crystal, space group, method, density [g/cm³], energy above competing phases [meV/atom], cohesive energy [eV/atom], states at Fermi level [per eV per atom]
CaMgPb, Pnma, r2SCAN, 5.42, -87, 2.78, 0.04